Calculated properties

aqueous [Zr(C2H5O7P2)(OH)(H2O)4] complex, dodecahedral, singlet, ligand bound by 3 phosphoryl O, protonated at alcohol O and phosphoryl O; ligand, in any protonation state: 1-hydroxyethane-1,1-diphosphonate
functional: ωB97M-V/SMD//B3LYP-D4 with no outer waters
lowest Wiberg bond order from Zr to the ligand's phosphoryl O: 0.41
highest Wiberg bond order from Zr to the ligand's phosphoryl O: 0.54
Zr-OH bond order (Wiberg): 0.86
smallest WBI between Zr and a coordinated water molecule: 0.32
maximum zirconium–water bond order (Wiberg): 0.33